{"formula": "TaPdCu4", "sg": "F-43m", "xc": "BLYP", "electronic density of states near the Fermi level (within about 0.4 eV) [states/eV per atom]": 0.465}
{"formula": "SrGa2Al6", "sg": "P4/mmm", "case": "neutral Al-on-Ga antisite, 36-atom cell", "xc": "rMS-RPBEl", "electronic density of states near the Fermi level (within about 0.4 eV) [states/eV per atom]": 0.411}
{"formula": "ZrIr7", "sg": "Fm-3m", "xc": "DFT (r2SCAN)", "electronic density of states near the Fermi level (within about 0.4 eV) [states/eV per atom]": 0.692}
{"formula": "TiF3", "sg": "Pm-3m", "case": "Mn on the Ti site (MnTi), 1 in 8", "xc": "r2SCAN+rVV10", "remark": "doubtful: the run may have ended in a false, metastable or unconverged electronic or spin state", "electronic density of states near the Fermi level (within about 0.4 eV) [states/eV per atom]": 0.344, "spin polarization near the Fermi level [%]": 99.94}
{"formula": "Ti3WMo2B4", "sg": "Amm2", "case": "neutral interstitial N atom (N_{i}), 30-atom cell", "xc": "DFT (r2SCAN)", "electronic density of states near the Fermi level (within about 0.4 eV) [states/eV per atom]": 0.304}
{"formula": "Bi5Se8", "sg": "F-43m", "case": "P on the Se site (PSe) (4-fold site), 3.12% P", "xc": "DFT (PBEsol)", "remark": "doubtful: the average over energy may be far from the value at the Fermi level itself, and can even change the other way", "electronic density of states near the Fermi level (within about 0.4 eV) [states/eV per atom]": 0.454}
{"formula": "La3Cu", "sg": "Pnma", "xc": "WC", "electronic density of states near the Fermi level (within about 0.4 eV) [states/eV per atom]": 1.330}
{"formula": "MoPt3", "sg": "Pmmm", "case": "Ni on the Pt site (NiPt) (next to 4 Mo and 8 Pt), 8.33% Ni", "xc": "HSE03", "remark": "doubtful: the cells may differ in a second way, such as a distortion that only some of them made, so their differences needn't come from the stated change", "electronic density of states near the Fermi level (within about 0.4 eV) [states/eV per atom]": 0.611}
{"formula": "Y4As3Te", "sg": "Pmmm", "case": "Se on the Te site (SeTe), 1 in 4", "xc": "hybrid DFT (HSE06)", "electronic density of states near the Fermi level (within about 0.4 eV) [states/eV per atom]": 0.208}
{"formula": "CoPdNi14", "sg": "Amm2", "xc": "DFT (PBEsol)", "electronic density of states near the Fermi level (within about 0.4 eV) [states/eV per atom]": 1.490, "spin polarization near the Fermi level [%]": -68.07, "largest atomic spin magnetic moment [μ_B]": 1.796}
{"formula": "AlCoNiCu", "sg": "Pmmm", "xc": "HSE03", "electronic density of states near the Fermi level (within about 0.4 eV) [states/eV per atom]": 0.355, "spin polarization near the Fermi level [%]": -7.53, "largest atomic spin magnetic moment [μ_B]": 1.884}
{"formula": "Ca2Ir4InGe3", "sg": "C222", "case": "As on the Ge site (AsGe) (5-fold site), 1 in 9", "xc": "hybrid DFT (HSE06)", "electronic density of states near the Fermi level (within about 0.4 eV) [states/eV per atom]": 0.283}